Calculated properties

Mg3Se4 (P-3m1), gap: G0W0, wavelength: 193, period: 100, width: 30, height: 150 by r²SCAN+rVV10 with the gap of G₀W₀@r²SCAN, with independent particles => film's refractive index n at 193 nm 3.11, film's extinction coefficient k at 193 nm 1.09
Tl2AgAl3Si3O12 (P63) by r2SCAN meta-GGA => net moment 0.00 μB per atom
V3Co2SiO (Fd-3m) by r2SCAN meta-GGA => bulk modulus 255 GPa
strontium vanadium molybdenum oxide Sr3V2MoO9 (P4/mmm) by r2SCAN meta-GGA => energy of formation -2.92 eV per atom
SrB2O4 (C2) by G0W0 with spin-orbit coupling => calculated band gap 8.23 eV
pyrite-type PtP2 by Boltzmann transport with scattering in proportion to the density of states (r²SCAN's bands fitted to HSE06's, with spin-orbit coupling) => Seebeck coefficient with 10²¹ electrons per cm³ at 600 K, with scattering in proportion to the density of states -6 μV/K, Seebeck coefficient with 10²¹ holes per cm³ at 600 K, with scattering in proportion to the density of states 37 μV/K
(0001)-oriented CaY4ReIr2AlH24 surface (R3m) by r2SCAN meta-GGA (remark: may be polar) => surface energy 0.90 J/m²
2H-AuAlO2 by HSE06 hybrid DFT => calculated band gap 1.78 eV
K4Li2WNiAs4 (I222) by r²SCAN+rVV10 => density 4.23 g/cm³, energy above competing phases 31 meV/atom, cohesive energy 3.25 eV/atom
lithium gadolinium titanium oxide LiGdTi2O6 (Cmc21) by r2SCAN meta-GGA => net moment 0.00 μB per atom
MgBeMn2Ga4Mo3O16 (P3m1) by r2SCAN meta-GGA => free path beyond which half of the heat is carried at 300 K by the Boltzmann equation in r2SCAN 84.9 nm, share of the heat-carrying phonons' scattering that is by four-phonon collisions at 300 K by the Boltzmann equation in r2SCAN 3.5 %
(105)-oriented Ta2W3GeSi9 surface (I4mm) by r²SCAN+rVV10 => surface energy 2.47 J/m²
AgCuZn2Au2Si2Te8 (P-4) by r2SCAN meta-GGA => energy of formation -0.19 eV per atom
calcium ruthenium oxide CaRu2O6 (P-31m) by r2SCAN meta-GGA => largest atomic moment 1.43 μB, magnetisation 0.00 T, lead of parallel spins over the best other order -159 meV per magnetic atom
Cd11Ge2Te11 (Pmm2) by r²SCAN+rVV10 with independent particles and HSE06's gap => spread of the onset of absorption between polarisations 0.27 eV, electronic permittivity by independent particles 8.35, limiting solar efficiency of a film 500 nm thick 27.2 %, absorption coefficient at 589 nm 7.58 per μm
mercury sulfide HgS2 (C2/c), (001) face by r2SCAN meta-GGA => surface energy 0.11 J/m²